Simulation summary

antipolar orthorhombic Pbca HfO2 with a barium cation fraction of 3.12% and a compensating oxygen-vacancy concentration of 1.56% of O sites (+3% biaxial strain relative to the polar phase's (111) plane, lowest-energy orientation for this phase, one Hf31BaO63 SQS cell) was studied in LDA (remark: not checked against measurements), where its energy relative to the polar Pca21 film equals -1.6 meV per formula unit.
A Zn atom (bonded to 3 O; 3.99 Å from the defect) at interstitial H (charge +1; as a hydroxyl; nearest metals Zn at 2.4 Å, Ga at 2.5 Å, In at 2.7 Å, Zn at 2.8 Å and Ga at 3.1 Å) in amorphous In-Ga-Zn-O (In:Ga:Zn = 2:1:1) was studied in r²SCAN (remark: not checked against measurements; a learned potential made the glass; without the cell's charged background, about 0.2 eV higher per unit of positive charge; with the core hole its sign may differ), where its initial-state Zn 1s binding-energy shift (relative to its element's mean in the defect-free film) equals 0.46 eV and its initial-state Zn 1s binding-energy shift (relative to the same atom without the defect) equals 0.01 eV.
an extra N atom on the S side of free-standing Janus monolayer MoSSe in the 2H phase was studied in HSE06 (remark: the same atoms are lower as another defect; such sites, shapes and spins missed their lab check), where its net spin moment (charge -1) equals 0.0 μB, its distance from the N atom to its nearest neighbour, S (charge -1) equals 1.47 Å, its height of the N atom above the sheet's outer atomic plane (charge -1) equals 1.50 Å and its Bader charge of the N atom (charge -1) equals -1.35 e.
A C atom (in CH3; bonded to 3 H, and to Si of the surface) of reacted InMe3 (split into C2H6In (on Ge and O) and CH3 (on Si)) on Si0.5Ge0.5(100) with all dimers as OH–Si–Ge–H, alternating in orientation along the row (θ = 0.82 nm⁻²) was studied in PBEsol ΔSCF on r²SCAN+rVV10 geometries (remark: its lab check passed, but had no case like this; one random arrangement of the alloy; other products may be lower), where its core-level C 1s binding energy (from the vacuum level of the adsorbate-free surface, calibrated to one measured line) equals 288.31 eV.
Within RPBE on r²SCAN+rVV10 geometries, one Ir atom on free-standing pristine monolayer 1T-SnS2 (remark: not checked against measurements) is found to have a barrier to pass through the sheet from where it lands of 1.86 eV.
A random distribution of O on the C sublattice of cubic titanium monocarbide in No. 225 (c = 5.8/100 per lattice site, or 12% relative to C sites only) was studied in r²SCAN on PBEsol geometries, where its rough share of the projected density of states at the Fermi level (on Ti) equals 81 %, its rough share of the projected density of states at the Fermi level (on C) equals 16 % and its rough share of the projected density of states at the Fermi level (on O) equals 2 %.
Within HSE06 ΔSCF on r²SCAN geometries, an O atom (neighbours Ga at 1.86 Å (which has 5 O), Zn at 1.94 Å (4 O), In at 2.13 Å (5 O); 2.62 Å from the defect) at an O vacancy (charge 0; the missing O was bonded to 2 Ga and 1 Zn; nearest metals Zn at 1.6 Å, Ga at 1.8 Å, Ga at 1.8 Å, Zn at 3.2 Å and In at 3.4 Å) in a-InGaZnO4 model prepared by cooling at 270 K/ps (remark: not checked against measurements; a learned potential made the glass) is found to have a core-level O 1s binding-energy shift (relative to its element's mean in the defect-free film) of 0.07 eV.
Within transition-state theory on optB88-vdW//r²SCAN+rVV10, the reaction Ru(tmm)(CO)3 → C7H5O3Ru* + H* (by C-H scission; Ru(tmm)(CO)3 = tricarbonyl(trimethylenemethane)ruthenium) at a full inhibitor layer of ethanol (bound by EtOH → C2H5O* + ½ H2; 4.2 per nm²), less one molecule per cell, on clean Pt(111) surface (1.67 nm² supercell, gas pressure 10 Pa) (remark: not checked against measurements; with estimated vibrations) is found to have a Arrhenius activation energy of the reaction from the adsorbed state (250 °C) of 1.29 eV, a log10 of the rate constant of the reaction from the adsorbed state in s⁻¹ (250 °C) of -0.7, a log10 of the reverse rate constant in s⁻¹ (250 °C) of 7.7 and a log10 of the reaction probability per collision (250 °C) of -11.7.